monoclinic CoPtGeSi [Pm, No. 6] / MACE-MPA-0 (machine-learned potential) / lowest optical phonon frequency at Γ (imaginary shown as negative) 73.65 cm⁻¹